Si, tantalum on a lattice site, charge -1, spin 1, about Td symmetry, nucleus: Si with 4 Si at 2.34 to 2.36 Å, 3.89 Å from the atom with the most spin, mean of 12 alike / DFT-HSE06 (remark: the isotropic part lacks core polarization) / ²⁹Si HFC Axx (principal value of smallest magnitude) -25.4 MHz / ²⁹Si principal hyperfine coupling constant (intermediate in magnitude) -25.4 MHz / ²⁹Si A-tensor eigenvalue of greatest magnitude -27.5 MHz
α-quartz SiO2 (P3221), F on O's site next to F on O's site, charge -1, spin 1/2, about C1 symmetry, nucleus: Si with 3 O at 1.65 to 1.68 Å and 1 Si at 2.35 Å, 2.35 Å from the atom with the most spin / DFT-HSE06 (remark: this charge is never the stable one; the isotropic part lacks core polarization) / ²⁹Si HFC Axx (principal value of smallest magnitude) -497 MHz / ²⁹Si principal hyperfine coupling constant (intermediate in magnitude) -509 MHz / ²⁹Si A-tensor eigenvalue of greatest magnitude -577 MHz
beta-Si3N4, nitrogen vacancy, charge +2, spin 1/2, on the N site with 3 Si at a mean 1.73 Å, about Cs symmetry, nucleus: Si with 4 N at 1.72 to 1.76 Å, 2.96 Å from the atom with the most spin, mean of 4 alike / DFT-HSE06 (remark: this charge is never the stable one; the isotropic part lacks core polarization) / ²⁹Si HFC Axx (principal value of smallest magnitude) -4.97 MHz / ²⁹Si principal hyperfine coupling constant (intermediate in magnitude) -5.07 MHz / ²⁹Si A-tensor eigenvalue of greatest magnitude -6.11 MHz
4H-SiC, carbon–hydrogen defect pair (C_i–H_i), 4H polytype, charge 0, spin 1/2, about Cs symmetry, nucleus: Si with 4 C at 1.78 to 1.90 Å, 1.78 Å from the atom with the most spin / DFT-HSE06 (remark: the isotropic part lacks core polarization) / ²⁹Si HFC Axx (principal value of smallest magnitude) 27.2 MHz / ²⁹Si principal hyperfine coupling constant (intermediate in magnitude) 30.7 MHz / ²⁹Si A-tensor eigenvalue of greatest magnitude 33.3 MHz